- CsKCaBrI3 (Imm2): r²SCAN (remark: doubtful) harmonic average of the effective mass of holes over crystal directions 1.919 mₑ
- AlGa2PAs2 (I-4m2), 0.5 GPa: PET-OMat-S (machine-learned potential) Tr(κL)/3 at 300 K 34.22 W/(m·K), κ_lat ⊥ c at 300 K 38.44 W/(m·K), average lattice thermal conductivity of the isotopically pure crystal at 300 K 34.92 W/(m·K)